{"formula": "La2 Ni1 S6 Zn1", "sg": "R-3, No. 148", "case": "under an applied pressure of 2 GPa", "xc": "PBE", "cell volume per atom [Å^3/atom]": 19.5}
{"formula": "Ge5 Si1", "sg": "P-3m1, No. 164", "case": "under biaxial strain of -2% in the (0001) plane", "xc": "PET-OMAD-S (machine-learned potential)", "cell volume per atom [Å^3/atom]": 21.5}